Computed values

mBJ predicts that BaCaTi2O6 (space group Amm2) has a hole effective mass (harmonic mean over directions) of 1.496 m0.
DFT (PBE) predicts that Ca2TiSiO6 (space group P4/mmm) (+0.5% uniaxial strain along [110]) (remark: doubtful) has a hole effective mass (harmonic mean over directions) of 1.084 m0.